| Formula | System | Theory | Remark | BDE(0 K) [eV] |
|---|---|---|---|---|
| reaction In(CF$_{3}$)$_{3}$(g) → In(CF$_{3}$)$_{2}$(g) + CF$_{3}$(g) | - | B2GP-PLYP-D3(BJ)//ωB97X-D3(BJ) | not checked against measurements | 2.38 |
| reaction GeF$_{3}$(OH)(g) → GeF$_{3}$(g) + OH(g) | - | ωB97M-V//ωB97X-D3(BJ) | not checked against measurements | 4.34 |
| the gas-phase dissociation n-C4F9 → C2F5 + C2F4 | parent molecule: nonafluorobutyl radical | B2GP-PLYP-D3(BJ)//ωB97X-D3(BJ) | not checked against measurements | 1.53 |
| gas-phase dissociation GaMe2(OH) → GaMe(OH) + CH3 | - | CCSD(T)//ωB97X-D3(BJ) | not checked against measurements | 3.21 |
| RuH$_{2}$Cl$_{2}$ → RuHCl$_{2}$ + H (gas phase) | - | CCSD(T)//ωB97X-D3(BJ) | not checked against measurements | 2.46 |
| gas-phase dissociation GeH2(thf) → GeH(thf) + H | thf: tetrahydrofuran | r2SCAN-D4//ωB97X-D3(BJ) | not checked against measurements | 2.94 |
| gas-phase dissociation MoOCl(OEt) → MoO(OEt) + Cl | - | B2GP-PLYP-D3(BJ)//ωB97X-D3(BJ) | not checked against measurements | 4.37 |
| gas-phase dissociation SiF(OMe)2 → SiF(OMe) + OCH3 | - | B2GP-PLYP-D3(BJ)//ωB97X-D3(BJ) | not checked against measurements | 2.85 |